First-principles data

The recoil ejection of MoCl2 from the surface of initially adsorbate-free Mo(100) slab with Cl added at an areal density of 7.6 nm⁻² (kick along the outward normal to the group MoCl2 as a whole with ligands that it shared with its neighbours, which has 9 Mo-Mo and 2 Cl-Mo bonds to the surface and whose Mo lies 2.03 Å below the highest atom, 0.79 nm² cell at 0 K) was studied in r²SCAN, where its mean length of its Mo-Mo bonds to the surface (before the kick) equals 2.96 Å, its mean length of its Cl-Mo bonds to the surface (before the kick) equals 2.44 Å, its mean Mo-Cl bond length within the group (before the kick) equals 2.56 Å, its total Bader charge of the group (before the kick) equals -0.72 e, its Bader charge of the kicked Mo (before the kick) equals 0.39 e and its mean Bader charge of the Mo bonded to it (before the kick) equals 0.17 e.